{"formula": "orthorhombic Ag4CaBaSi4", "sg": "Cmmm", "xc": "SCAN", "remark": "doubtful: it includes the strain energy of another functional's geometry", "heat of formation [eV per atom]": -0.26}
{"formula": "rhombohedral ZrSnCl6", "sg": "R-3", "case": "under uniaxial strain of -0.8% in the [0001] direction", "xc": "HSE06", "minimum optical phonon frequency ω_min at the Γ point (imaginary modes negative) [1/cm]": 33.66}